## Cd-doped SiGe (F-43m, 6.25% of Ge sites substituted, 1.5×10²¹ cm⁻³), ordered alloy, periodic array of neutral dopants, at the undoped r2SCAN lattice, site symmetry -43m
r2SCAN results
remark: not checked against measurements
mean NN distance d_NN of Cd: 2.504 angstrom
Cd displacement from the substitutional site: 0.00 angstrom
average distance from the original host atom to its nearest neighbors before substitution: 2.402 angstrom